Calculated properties

Crystal  Case  Functional  Remark  Result
low-cristobalite SiO2(101) carrying 4.9 single (Q³) SiOH groups per 100 Å²  reaction La-O-H* + ZrCl4 → La-O-ZrCl3* + HCl (next cycle's ligand exchange; following O-H* + LaCp3 → O-La(C5H5)2* + CpH and then O-La(C5H5)2* + H2O → O-La(C5H5)(OH)* + CpH and then O-La(C5H5)(OH)* + H2O → O-La(OH)2* + CpH; the grafted La is bonded to two O and two OH of the surface), cell area 1.63 nm²  transition-state theory on rev-vdW-DF2//r2SCAN+rVV10  r2SCAN+rVV10 missed its lab check on barriers; a lower path may exist; the products lie above the transition state; the starting surface has a lower form  base-10 log of the elementary-step rate constant, in s⁻¹, from the adsorbed initial state at 100 °C 0.8; base-10 log of the elementary-step rate constant, in s⁻¹, from the adsorbed initial state at 200 °C 3.5; base-10 log of the elementary-step rate constant, in s⁻¹, from the adsorbed initial state at 300 °C 5.3; base-10 log of the elementary-step rate constant, in s⁻¹, from the adsorbed initial state at 400 °C 6.6
β-Si3N4(0001) with 6.0 F and 6.0 NH per nm²  etch step (*N)SiF3 + HF(g) + HF(g) → *NH + HF(g) + SiF4(g) (HF breaking the last Si-N back bond, with a second HF as the proton's relay; once the site has reacted with 2 HF), 1.50 nm² cell  transition-state theory on rev-vdW-DF2//r2SCAN+rVV10  r2SCAN+rVV10 missed its lab check on barriers  log base 10 of the per-second reaction rate constant of the adsorbed species at 25 °C -7.1; log base 10 of the per-second reaction rate constant of the adsorbed species at 250 °C 0.5; log base 10 of the per-second reaction rate constant of the adsorbed species at 600 °C 4.4